Computed values

The (213) surface of FeIrAl2 (I4/mmm) was studied in r2SCAN meta-GGA, where its surface energy equals 2.09 J/m².